Calculated properties

- (110)-oriented KBaSb surface (F4̄3m, no. 216), film thickness 8.6 Å: HISS calculated smallest direct gap 1.347 eV
- GaAl2PAs2 (Immm), (001) surface, 17.0 Å film: r2SCAN+D3(BJ) density of states within about 0.2 eV of the Fermi level 0.326 states/eV per atom